## tetragonal SrFeAgP (space group P4/nmm)
r2SCAN meta-GGA results
average Bader volume per Sr atom: 19.7 Å³
average Bader volume per Fe atom: 12.0 Å³
average Bader volume per Ag atom: 26.9 Å³
average Bader volume per P atom: 24.8 Å³

## triclinic CuCd2V2O8 (space group P-1)
r2SCAN meta-GGA results
E_above_hull: 18 meV atom⁻¹
cohesive energy E_c: 4.87 eV atom⁻¹
ρ: 5.07 g/cc

## hexagonal Y3NiAl3Sn2 (space group P-62m)
r2SCAN meta-GGA results
L* value: 75
a* (CIELAB colour): 1
CIE b*: -1
C*: 2

## Mg3AuZn (space group Imma)
r2SCAN meta-GGA results
density of states at the Fermi level with spin-orbit coupling: 0.35 per eV per atom

## tetragonal Mg3Pd12Pt (space group P4/mmm)
r2SCAN meta-GGA results
number of 4d electrons per palladium atom in filled states: 9.4
centre of gravity of the occupied Pd 4d states with respect to the Fermi energy: -2.57 eV
number of 5d electrons per platinum atom in filled states: 9.0
centre of gravity of the occupied Pt 5d states with respect to the Fermi energy: -2.72 eV

## Mn(H2PO4)2·4H2O (space group P-1)
r2SCAN+U+rVV10 shifted to the HSE06 gap results
long-wavelength refractive index: 1.53
electronic contribution to the dielectric constant: 2.34
index of refraction n for 589 nm light: 1.54
optical anisotropy Δn in the long-wavelength limit: 0.032
birefringence at 589 nm: 0.033
Abbe value: 82

## orthorhombic LaPdGa2Ge (space group Imm2)
r2SCAN meta-GGA results
formation energy from the elements: -0.8 eV atom⁻¹

## tetragonal BaRhBiSb (space group P4/nmm)
r2SCAN+rVV10 results
magnitude of m_s(Rh) with SOC: 0.33 μ_B
total spin magnetization with SOC: 0.42 μB per formula unit